[r2SCAN meta-GGA] NbWS3Se in P3m1, Br substituting for S (site 3 of 3), 16.7% Br: mean density of states in a window of roughly ±0.4 eV centred on EF = 0.508 states/eV per atom
[WC] NaPd3O4 in Pm-3n (remark: doubtful): mean density of states in a window of roughly ±0.4 eV centred on EF = 0.493 states/eV per atom
[DFT (PBE)] Sn₈CuAu in C222, no. 21: mean density of states in a window of roughly ±0.4 eV centred on EF = 0.415 states/eV per atom
[DFT (PBEsol)] Pb₂Ag₅O₆ in P-31m, no. 162, neutral Pb antisite on the Ag site (3-fold site), supercell of 26 atoms: mean density of states in a window of roughly ±0.4 eV centred on EF = 0.170 states/eV per atom
[DFT (PBEsol)] lacunar spinel Ta₄GaSe₈, neutral Se monovacancy (3-fold site), supercell of 26 atoms: mean density of states in a window of roughly ±0.4 eV centred on EF = 0.361 states/eV per atom
[DFT (PBEsol)] lacunar spinel Nb₄GaSe₈, neutral Nb monovacancy, supercell of 26 atoms: mean density of states in a window of roughly ±0.4 eV centred on EF = 0.517 states/eV per atom
[DFT-LDA] Ni₄GeSi₃ in Pm, no. 6: mean density of states in a window of roughly ±0.4 eV centred on EF = 0.304 states/eV per atom
[AM05] Sn₂Si₃C₄Ge in Cm, no. 8: mean density of states in a window of roughly ±0.4 eV centred on EF = 0.116 states/eV per atom
[DFT (PBEsol)] GaBe₃ in P-6m2, no. 187, neutral Be antisite on the Ga site, supercell of 48 atoms: mean density of states in a window of roughly ±0.4 eV centred on EF = 0.220 states/eV per atom
[DFT (PBEsol)] Ru₃Nb in P4/mmm, no. 123, substitutional Ni impurity at the Ru site (site 2 of 2), -1.6% biaxial strain in the (001) plane, 1/24 doping: mean density of states in a window of roughly ±0.4 eV centred on EF = 1.033 states/eV per atom
[DFT (PBEsol)] TaNb₂TiC₄ in P2/m, no. 10, neutral Ta monovacancy, supercell of 32 atoms: mean density of states in a window of roughly ±0.4 eV centred on EF = 0.288 states/eV per atom
[DFT (PBEsol)] HfZrN2 in P4/mmm, neutral Hf vacancy, under +1% of biaxial strain in the (001) plane, 32-atom cell: mean density of states in a window of roughly ±0.4 eV centred on EF = 0.302 states/eV per atom
[DFT (PBE)] TiZrHfN₃ in P3m1, no. 156, neutral Hf monovacancy, supercell of 24 atoms: mean density of states in a window of roughly ±0.4 eV centred on EF = 0.318 states/eV per atom
[r2SCAN meta-GGA] IrCo₂Mn₃Ge₆ in Cmmm, no. 65: mean density of states in a window of roughly ±0.4 eV centred on EF = 0.472 states/eV per atom, spin polarisation of the electronic states near the Fermi level = -15.32 %, largest atomic spin magnetic moment = 2.432 μB
[RPBE] WZrN₂ in P-6m2, no. 187, substitutional As impurity at the N site (next to 3 W and 2 Zr), 1 in every 16 substituted: mean density of states in a window of roughly ±0.4 eV centred on EF = 0.435 states/eV per atom
[PBEsol+SOC] α-Zr(11-20) surface, 9.6 Å thin film: mean density of states in a window of roughly ±0.4 eV centred on EF = 1.442 states/eV per atom